Computed values

r2SCAN+rVV10 gives the (211) Ga₂MgTe₄ surface (I4̄) a specific surface energy of 0.52 J/m².
the study of a defect (r2SCAN, against HSE06's band edges) gives Cr on Mn's site in 8-MnP4 (C2/c) an energy of formation of the defect with the Fermi energy at the gap centre, in the growth limit that favours it of 0.20 eV.
DFT (r2SCAN) predicts that the (001) ReTiHf surface (P4/nmm) has a specific surface energy of 1.40 J/m².
DFT (r2SCAN) predicts that TlPdTb (P6̄2m) has a density of 11.72 g/cm³, an energy above the lowest-energy combination of other phases of -23 meV/atom and a density of states at the Fermi level of 0.77 per eV per atom.
DFT (r2SCAN) gives LuCo2 (P63/mmc) a B_0 of 125 GPa.
DFT (r2SCAN) gives the (100) surface of ZrTi7N8 (Fm-3m) (remark: on the TiN side of (100), O next to Ti, H to N and Ti) a dissociation barrier of adsorbed H₂O (r2SCAN) of 0.25 eV and a r2SCAN transition-state energy for H₂O dissociation of -0.38 eV.
DFT (r2SCAN) gives Zn₄NiZr (R3m) a ΔE_f of -0.18 eV/atom.
DFT (r2SCAN) predicts that alpha-dicobalt silicide has a shear modulus G of 117 GPa and a Young modulus of 302 GPa. In experiments on it, the Young's modulus is 150 GPa.
r2SCAN+rVV10, without spin-orbit coupling, at 300 K predicts that tetragonal potassium azide has an electron density-of-states effective mass of 1.34 m_0 and a valence-band DOS effective mass of 2.37 m_0.
r2SCAN+rVV10 predicts that Cs2RuO4 (Pnma) has a density of 4.69 g/cm³, an energy above the lowest-energy combination of other phases of -51 meV/atom and an atomization energy per atom of 4.34 eV/atom.
DFT (r2SCAN) predicts that AlY₃ (Pm3̄m) has a density of 4.42 g/cm³, an energy above the lowest-energy combination of other phases of 67 meV/atom, an atomization energy per atom of 4.18 eV/atom and a density of states at the Fermi level of 0.79 per eV per atom.
DFT (r2SCAN) predicts that InHf6N4 (Cmcm) has a B_0 of 198 GPa.
DFT (r2SCAN) predicts that the (101̄1) Be₃Ta surface (R3̄m) has an E_vac − E_F of 4.85 eV.
DFT (r2SCAN) predicts that Nb4Rh (R-3m) has a density of 9.24 g/cm³, an energy above the lowest-energy combination of other phases of 81 meV/atom, an atomization energy per atom of 6.39 eV/atom and a density of states at the Fermi level of 0.76 per eV per atom.
DFT (r2SCAN) gives the (211) tetragonal IrTi surface a specific surface energy of 2.32 J/m².
DFT (PBEsol) gives GaZr₃C (Cmcm) a B_0 of 140 GPa.